First-principles data

DFT-r2SCAN gives Sr<sub>2</sub>ZnNAs [P2<sub>1</sub>/m] an electron effective mass m* of 0.69 m0.